First-principles data

LAK on r2SCAN geometries predicts that an O atom (bonded to 2 In and 1 Ga; 3.45 Å from the defect) at interstitial H (charge -1; as H on metal; nearest metals Ga at 1.6 Å, In at 2.5 Å, Ga at 3.0 Å, Ga at 3.2 Å and Ga at 3.5 Å) in a-In-Ga-O (cation ratio In:Ga = 1:5) (remark: such values missed their lab check; a learned potential made the glass; usually not the lowest form at this charge) has a ¹⁷O quadrupole coupling C_Q (eQV_zz/h) of 4.31 MHz.
DFT-r2SCAN gives H interstitial in low-density amorphous InGaZnO4 (5.53 g/cm³) (charge state -1, H bonded to two In atoms (1.84 and 2.30 Å), closest O 2.63 Å away from H) (remark: a learned potential made the glass; this method's wavenumbers just missed their lab check) a highest harmonic vibrational frequency of H of 1428 cm-1 and a QTAIM charge of H of -0.46 e.
r2SCAN+rVV10 predicts that 5-layer WS2 with AbA BcB AbA BaB AbA stacking (stacking listed bottom to top, anions in uppercase) (remark: not checked against measurements) has a binding energy per pair of adjacent layers of 22.52 meV/Å^2, an electrostatic potential offset between vacuum plateaus (top minus bottom) of 1.1 mV and an out-of-plane 2D polarization (positive upward) of 0.010 pC/m.
DFT-PBEsol predicts that Mg/Mo co-substituted wurtzite GaN with cation-site fractions of 12.5% Mg and 4.17% Mo (zero external stress, random alloy modelled by one Ga40Mg6Mo2N48 SQS) (remark: the same calculation in r2SCAN+rVV10 missed its lab check) has an ordinary component of the high-frequency dielectric tensor, E ⊥ c of 6.35 and a high-frequency dielectric constant parallel to the c axis of 6.71.
DFT-r2SCAN gives an O atom (bonded to 2 Ga and 1 Zn; 3.25 Å from the defect) at an O vacancy (charge +2; the missing O was bonded to 1 In, 1 Ga and 2 Zn; nearest metals Zn at 1.7 Å, Zn at 2.1 Å, Ga at 2.3 Å, In at 2.7 Å and Zn at 3.1 Å) in amorphous In-Ga-Zn-O (In:Ga:Zn = 1:1:4) (remark: such values missed their lab check; a learned potential made the glass) a ¹⁷O quadrupole coupling C_Q (eQV_zz/h) of 5.41 MHz and an asymmetry parameter of the nuclear quadrupole interaction of 0.54.
r2SCAN-D4//ωB97X-D3(BJ) predicts that the gas-phase ion-pair dissociation e⁻ + SnH2 → SnH⁺ + H⁻ + e⁻ (remark: not checked against measurements) has a thermochemical onset at 0 K of 9.31 eV.
RPBE//rev-vdW-DF2 gives SiCl overlayer on CsCl-structured RuSi(110) with both Ru and Si exposed (slab area 0.97 × 10⁻¹⁴ cm² per cell) (remark: not checked against measurements; the surface itself rearranges) an adsorbate formation energy, averaged over all adsorbates at 12.3/nm², with respect to SiH4(g), HCl(g) and H2(g) of 0.25 eV.
r2SCAN+rVV10 predicts that the band of the symmetric Si-H stretch of SiH3 bonded to Si (one mode per cell) at the reacting site after the step SiH4(g) → SiH3* + H* (at two neighbouring top atoms (bare Si and bare Si)) on otherwise H-passivated (111) surface of Si (computational cell 1.2 nm² in area) (remark: the product may have lower forms) has an average interatomic distance in the bonds that stretch of 1.485 Å and a Cartesian force constant of the bonded pair projected onto the bond axis of 16.6 eV/Å².
PW6B95-D3(BJ)//ωB97X-D3(BJ) gives the reactant complex of the gas-phase insertion Pt(CH3)3Cp + SiH2 → Pt(SiH2CH3)(CH3)2Cp (singlet) (remark: not checked against measurements) a relative enthalpy at 298 K (vs. separated reactants) of -35.5 kJ/mol.
r2SCAN+rVV10 predicts that t-phase ZrO2 (P42/nmc) with 6.25% Y (cation-site basis) and 1.56% compensating O vacancies (O-site basis) (in-plane lattice fixed to the polar phase's (001) plane at +2% biaxial strain, most stable orientation of this phase, one Zr30Y2O63 special quasirandom structure) (remark: the tetragonal cell is distorted, and is tetragonal only on average) has a volume per cation site of 35.46 Å³ and an average in-plane normal stress, (σ1 + σ2)/2, tension positive of 4.4 GPa.
RPBE on rescaled rev-vdW-DF2 geometries gives a substitutional Ga atom in the top layer of Mo(110) (remark: the same calculation in rev-vdW-DF2 missed its lab check on pure metals) a substitution energy of Ga for Mo (Ga referenced to gas-phase GaH3 minus 3/2 H2, Mo to solid Mo) of -2.40 eV and an energy of segregation from the corresponding site 4.4 Å deep to this site (negative if favorable) of -1.19 eV.
HSE06 on r2SCAN geometries predicts that the O recoil in aluminium oxide (Al2O3) (corundum structure, PKA coordinated by 4 Al, 190-atom supercell, T = 0 K, recoil direction about 3° from [11-20] and 24° from the direction to a bonded neighbor, impact parameter 0.2 Å with the O atom 4.8 Å ahead, single trajectory at a PKA energy of 42.8 eV) (remark: not checked against measurements) has a maximum potential energy along the trajectory relative to the perfect crystal of 29.96 eV.
r2SCAN+rVV10 predicts that toluene adsorbed on bare Cu(111) (adsorbed without dissociation, 1.14/nm²) (remark: this method missed its lab check) has an electronic adsorption energy ΔE_ads, exothermic negative of -0.91 eV.
r2SCAN+rVV10 predicts that bis(ethylcyclopentadienyl)ruthenium adsorbed on a full inhibitor layer of hexanethiol (bound by HexSH → C6H13S* + ½ H2; 5.7 per nm²), less one molecule per cell, on bare Ru(0001) (1.57 nm² cell) has a smallest adsorbate–inhibitor H–H separation of 2.09 Å, a Ru height of the precursor above the pristine layer's top heavy atom of 2.0 Å and a sum of the Bader net atomic charges over the adsorbed molecule of 0.01 e.
transition-state theory on ωB97M-V//PBE0-D3(BJ) gives the gas-phase reaction B(OtBu)3 → B(OH)(OtBu)2 + Me2C=CH2 (remark: not checked against measurements) a log10 of the high-pressure-limit rate constant in s⁻¹ at 200 °C of -12.0, a log10 of the high-pressure-limit rate constant in s⁻¹ at 300 °C of -7.3 and a log10 of the high-pressure-limit rate constant in s⁻¹ at 400 °C of -4.0.
LAK predicts that fluorite-type PtGa2 [Fm-3m] (r2SCAN structure) has a ballistic conductance per unit area across the (001) plane of 0.938 ×10¹⁵ S/m², a ballistic conductance per unit area across the (110) plane of 0.890 ×10¹⁵ S/m² and a ballistic conductance per unit area across the (111) plane of 0.930 ×10¹⁵ S/m².
r2SCAN+rVV10 predicts that the reaction O-H* + HfI4 → O-HfI3* + HI at a full inhibitor layer of bis(dimethylamino)dimethylsilane (bound by SiMe2(NMe2)2 + H* → SiC4H12N* + C2H7N; 1.7 per nm²) on amorphous HfO2 with 6.7 OH/nm² (1.19 nm² of surface per supercell) (remark: an unconfirmed saddle; one patch of a glass that a learned potential made; other bonds change too) has a r‡(H–I) for the reacting atoms of 1.77 Å, a r‡(Hf–O) for the reacting atoms of 2.11 Å, a r‡(O–H) for the reacting atoms of 1.56 Å and a r‡(Hf–I) for the reacting atoms of 3.71 Å.
scalar-relativistic Hartree-Fock predicts that the tin–iodine neutral-atom pair in isolation (lowest state found, E(AB) − E(A) − E(B)) (remark: not checked against measurements) has a pair potential V(r) at r = 2.4 Å of -1.046 eV.
B3LYP-D4/C-PCM with no outer waters gives [MnCl(OH)(H2O)4](aq) (octahedral structure, 2S + 1 = 6) (remark: a structure keeps a stray imaginary mode) a maximum harmonic frequency ω_max of 3831 cm-1.
PBEsol ΔSCF on HSE06 geometries gives a Hf atom (bonded to 6 O at 1.96 to 2.42 Å; 0.4 Å into the amorphous La2O3 from the interface) in a stack of amorphous La2O3 on amorphous HfO2 (remark: atoms' shifts narrowly missed their lab check; one small model of the interface; the frozen core made Hf's shifts 21% too large in test molecules; includes this model's interface dipole) a Hf 4f CLS vs. mean BE inside a-HfO2 of -0.73 eV, an initial-state Hf 4f CLS (vs. a-HfO2 interior average) of -0.78 eV and a Hf 4f binding-energy shift due to final-state effects (reference: average line inside the amorphous HfO2 film) of 0.05 eV.
r2SCAN+rVV10 gives the reaction Si-C + H2S → Si-SH + H-C of one molecule with one Si-C bond in hydrogenated amorphous SiCN with 39 atomic percent hydrogen (simulated as Si36N22C28H54) (one representative site, d(Si–C) = 1.9 Å, attacked Si bound to 1 N + 3 C, leaving C to 1 H + 3 Si, ∠Si–C–X = 104°, 110°, 121°) (remark: not checked against measurements; the glass is a bond-switching model) an energy of the unreacted molecule adjacent to the bond vs. the isolated molecule and guest-free glass of 0.91 eV.
DFT-r2SCAN predicts that P at the coincidence interface of Mo(110) with β-Si3N4(0001) (one solute atom per 1.05 nm², matched at 15:2 surface cells, rotated by 19.5°, Si3N4 strained by 3.6% and 1.5%) (remark: not checked against measurements; an idealized interface, with no sites tried inside the Si3N4; the fracture surfaces are metastable) has a free-surface segregation energy of a solute from a substitutional site in bulk Mo to the Mo fracture surface (negative if bound) of -2.57 eV.
RPBE//rev-vdW-DF2 gives MoO(OH)* → MoO2* + H* on the Si-terminated Mo3Si(110) surface (remark: this method puts whole depositions too far uphill) a ΔE_rxn (species adsorbed separately) of -0.25 eV.
r2SCAN with spin–orbit coupling + Boltzmann transport with a constant mean free path predicts that monoclinic Mo2As3 [#12] (r2SCAN-relaxed structure, b < c < a) (remark: the same calculation in r2SCAN missed its lab check; so anisotropic that a polycrystal's value can lie far from the mean) has an effective carrier density derived from the magnitude of the averaged Hall coefficient at 295 K of 1.42 ×10²² cm⁻³ and a μH(295 K) per nm of mean free path of 1.26 cm²/(V s).
scalar-relativistic r2SCAN gives the gallium–ruthenium neutral-atom pair in isolation (most stable electronic state found) a HOMO eigenvalue at an interatomic distance of 2.2 Å of -4.31 eV.
r2SCAN+rVV10 predicts that Ta(NMe2)5 adsorbed on fluorinated monoclinic ZrO2(-111), with 18.0 F per nm² (adsorbed without dissociation, 0.75/nm²) (remark: the surface is metastable, as it has a lower form; a bond of the surface opens) has a Bader net charge on the adsorbed molecule or its fragments of 0.54 e and a vacuum level shift ΔE_vac due to adsorption of -3.24 eV.
rev-vdW-DF2 predicts that the reaction Mo(NH2)I2* → Mo(NH2)I* + I* on Mo/N-terminated β-Mo2N(001) (remark: the program warned about an electronic state) has a d(Mo–I) at the transition state for the bond being cleaved of 4.16 Å, an abs(ν_imag) at the TS, rigid slab of 32 cm-1, a net QTAIM charge on the adsorbate in the transition state of -0.69 e and a zero-point energy correction to the forward activation energy of -0.01 eV.
harmonic transition-state theory on rev-vdW-DF2 predicts that CH3CH(CH3)OH* → CH3CH(CH2)OH* + H* on Rh(111) precovered with 9.9 CO/nm² (slab area 1.01 × 10⁻¹⁴ cm² per cell) (remark: this method missed its lab check on clean surfaces' barriers; any barrier to entering the layer is left out; may be too fast, as any rise to the separated fragments isn't counted) has a log10 of the reactive sticking coefficient at 300 °C, neglecting site blocking by the layer of -5.2.
RPBE//r2SCAN+rVV10 predicts that the reaction Cl(g) → Cl(surface) on initially bare AlN(10-10), after adsorbing 4.3 Cl per nm² (0.93 nm² cell) (remark: not checked against measurements; a rebuilt layer, which a real surface needn't reach) has a mean differential reaction energy over the range from zero to this coverage of -2.91 eV.
DFT-HSE06 gives a vacancy on the arsenic sublattice adjacent to the hydrogen interstitial in zincblende gallium(III) arsenide [#216] (lowest-energy structure taken separately for each charge) (remark: it may have changed its form) an ε(+2/0) − E_VBM at -2% (001) biaxial strain, lowest-energy orientation of 0.242 eV.
rev-vdW-DF2 predicts that the C54-TiSi2(111) slab with one H atom substituted at the Ti site 4.7 Å below its Si-terminated surface (axes a < b < c, H sits at the side of the vacancy, whose formation is included) (remark: the clean surface is partly reconstructed) has a vertical position of H above the clean surface's outermost atoms of -5.65 Å, a H displacement from the ideal lattice site of 1.63 Å, a closest hydrogen–silicon contact distance of 1.75 Å, a closest hydrogen–titanium contact distance of 1.86 Å, an AIM atomic charge q_H of -0.51 e and a maximum displacement of the host atoms of 0.16 Å.
HISS + one-dimensional multiphonon theory with HSE06 coupling predicts that a mercury atom occupying a silicon lattice site in beta-trisilicon tetranitride (total spin moment of 1 μB in the -1 charge state and 0 μB in the -2 charge state) (remark: from an extrapolated curve; other routes probably dominate; such values missed their lab check badly, and real capture can be far faster) has a hole-capture cross section of the -2 charge state at 300 K, direct multiphonon process of 7.5e-19 cm².